Calculated properties

GaZr4N3 in P63/mmc | r2SCAN | shear modulus: 120 GPa | Young's modulus: 298 GPa